Calculated properties

HSE12s run on CaMgGe [P4/nmm], (001) facet, 14.6 Å thick finished: electron affinity = 1.71 eV
rVV10 run on Bi3SbS2Te4 [Pm], sheet, 2-layer (remark: doubtful) finished: electron affinity = 4.71 eV
DFT (r2SCAN) run on GeSi5 [P2/c], (010) surface, 10.9 Å film, hydrogen-capped (remark: doubtful: the cell's symmetry or starting geometry may have kept it from a lower structure) finished: electron affinity = 3.69 eV
DFT-PBEsol run on Ti2TeSe6, sheet finished: electron affinity = 5.19 eV
DFT-PBEsol run on CaC4O4 [I41/amd], (110) facet, 7.3 Å thick finished: electron affinity = 3.69 eV
DFT-PBEsol run on KHgSe, (001) film, ca. 7 Å thick, in the ordered crystal's own setting, outermost K sites occupied by Tl finished: electron affinity = 3.88 eV
DFT-PBEsol run on PbCdOCl2 [P21/c], (001) facet, 8.9 Å thick finished: electron affinity = 4.21 eV
DFT (r2SCAN) run on KNa2P [Pmmn], (010) surface, 12.8 Å film finished: electron affinity = 1.92 eV
hybrid DFT (HSE06) run on Mg2CdZnO4 [Cm], (010) facet, 5.0 Å thick finished: electron affinity = 3.21 eV
DFT (r2SCAN) run on Mg2Cd3S4Se [R3m], (11-20) facet, 4.1 Å thick finished: electron affinity = 3.52 eV
hybrid DFT (HSE06) run on CsHg2GaSe4, (001) film, ca. 9 Å thick, in the ordered crystal's own setting, outermost Hg sites occupied by Zn finished: electron affinity = 3.62 eV
DFT-PBEsol run on CsZnInCl6 [P312], (11-20) facet, 6.5 Å thick finished: electron affinity = 3.95 eV
HSEsol run on InSbGeTe4 [R3m], sheet, 2-layer (remark: doubtful) finished: electron affinity = 5.31 eV
rVV10 run on VSnS4 [P2/c], sheet, 2-layer finished: electron affinity = 6.05 eV
DFT (r2SCAN) run on BaMgS2, (001) film, ca. 9 Å thick, in the ordered crystal's own setting, outermost Ba sites occupied by Ca finished: electron affinity = 2.51 eV
HSE12s run on CaBi2O4 [Fdd2], (010) facet, 8.9 Å thick finished: electron affinity = 2.25 eV
DFT (LDA) run on AsP [P3m1], sheet, 4-layer (remark: doubtful: the smearing may have much effect on the result) finished: electron affinity = 5.21 eV
MVS run on Sn2HgS3 [I4/mmm], (100) facet, 3.9 Å thick finished: electron affinity = 3.70 eV
DFT (r2SCAN) run on TlCdBr3 [Pnma], (001) facet, 15.2 Å thick finished: electron affinity = 3.23 eV
SOGGA run on Rb2LiCrI6, (10-10) film, about 14 Å thick (on the ordered crystal's own axes) finished: electron affinity = 3.92 eV
hybrid DFT (HSE06) run on Ti2VO6 [Pnnm], (100) facet, 9.3 Å thick (remark: doubtful: the run may have ended in a false, metastable or unconverged electronic or spin state) finished: electron affinity = 4.38 eV
hybrid DFT (HSE06) run on CsSnSe3 [P-1], (100) surface, 5.9 Å film finished: electron affinity = 2.93 eV
vdW-DF run on BaCaCdPAs [Cmc21], (100) facet, 8.7 Å thick finished: electron affinity = 2.56 eV
DFT-PBEsol run on Li2SrAsH [Cmcm], (100) facet, 6.3 Å thick finished: electron affinity = 2.54 eV